Simulation summary

With RPBE on r2SCAN+rVV10 geometries, we obtain for a metal-ferroelectric-metal stack of (001)-oriented P4mm PbZr0.5Ti0.5O3 and Ni(001) electrodes at zero bias (film 17 cation planes thick, (Zr,Ti)O2 termination, ordered-alloy model, Ni (fcc) strained to fit the film, abrupt monodomain interfaces) (remark: the same calculation in r2SCAN+rVV10 missed its lab check; carriers spilled into the film in r2SCAN+rVV10, so barriers and fields reflect a pinned band edge, not the interface; includes any change in the interface's bonding) an n-type Schottky barrier for P away from the electrode relative to P toward it of 1.48 eV.
With PBEsol on r2SCAN+rVV10 geometries, we obtain for a wurtzite Ga0.67Sc0.33N(0001) film sandwiched between Ta-terminated TaC(111) electrodes under short-circuit conditions (single-domain film of 8 cation layers, zigzag-chain ordering of the minority cation, abrupt interfaces, rocksalt TaC coherently strained to the film) (remark: the same calculation in r2SCAN+rVV10 missed its lab check; a band edge may be pinned at the Fermi level; includes any change in the interface's bonding) an n-type Schottky barrier for P away from the electrode relative to P toward it of 0.77 eV.
Calculations on the Mo(110)/wz-Al0.67Sc0.33N(0001)/Mo(110) heterostructure under short-circuit conditions (8 cation planes thick, ordered alloy with zigzag chains of the rarer cation, bcc Mo strained to fit the film, single domain, with 1/3 F added for each outermost cation at its top interface, at the top electrode) with LDA on r2SCAN+rVV10 geometries (remark: the same calculation in r2SCAN+rVV10 missed its lab check; an interface reacted; includes any change in the interface's bonding) yield an n-type Schottky barrier for P away from the electrode relative to P toward it of -0.23 eV.
With RPBE on r2SCAN+rVV10 geometries, we obtain for a short-circuited Al(111)/Hf0.5Zr0.5O2(001)/Al(111) capacitor with a polar Pca2_1 film (ferroelectric: ordered alloy, 8 cation layers, single domain, electrodes: FCC Al strained to the ferroelectric, interfaces: abrupt, polarization reference: cubic fluorite) (remark: the same calculation in r2SCAN+rVV10 missed its lab check; the electrode is strained by up to 6.9%; includes any change in the interface's bonding) an n-type Schottky barrier for P away from the electrode relative to P toward it of -0.18 eV.
With PBEsol with a finer k-mesh on r2SCAN+rVV10 geometries, we obtain for (001)-oriented polar orthorhombic Hf0.5Zr0.5O2 (space group Pca2_1) between short-circuited tantalum-terminated TaN(111) electrodes (8 cation planes thick, ordered alloy, rock-salt TaN strained to fit the film, abrupt single-domain model, polarization counted from cubic fluorite, with 1/2 F added for each outermost cation at its top interface, at the top electrode) (remark: the same calculation in r2SCAN+rVV10 missed its lab check; an electrode reconstructed; includes any change in the interface's bonding) an n-type Schottky barrier for P away from the electrode relative to P toward it of 0.42 eV.
Calculations on a short-circuited Mo(110)/ZrO2(001)/Mo(110) capacitor with a polar Pca2_1 film (8 cation planes thick, bcc Mo strained to fit the film, abrupt single-domain model, polarization counted from cubic fluorite, with 1/2 F added for each outermost cation at its top interface, at the bottom electrode) with TASK on r2SCAN+rVV10 geometries (remark: the same calculation in r2SCAN+rVV10 missed its lab check; includes any change in the interface's bonding) yield an n-type Schottky barrier for P away from the electrode relative to P toward it of -0.01 eV.
Calculations on a short-circuited Pd(111)/HfO2(001)/Pd(111) capacitor with a polar Pca2_1 film (MFM stack with abrupt interfaces, single-domain FE of 8 cation layers, FCC palladium strained to the FE lattice, P counted from nonpolar cubic fluorite) with LDA on r2SCAN+rVV10 geometries (remark: the same calculation in r2SCAN+rVV10 missed its lab check; the electrode is strained by up to 5.3%; an electrode reconstructed; includes any change in the interface's bonding) yield an n-type Schottky barrier for P away from the electrode relative to P toward it of -0.70 eV.
Calculations on a metal-ferroelectric-metal stack of (001)-oriented P4mm PbTiO3 and Ir(001) electrodes at zero bias (16 cation planes thick, ending in TiO2 below and PbO above, fcc Ir strained to fit the film, abrupt single-domain model, at the bottom electrode) with TASK on r2SCAN+rVV10 geometries (remark: the same calculation in r2SCAN+rVV10 missed its lab check; carriers spilled into the film in r2SCAN+rVV10, so barriers and fields reflect a pinned band edge, not the interface; includes any change in the interface's bonding) yield an n-type Schottky barrier for P away from the electrode relative to P toward it of 1.45 eV.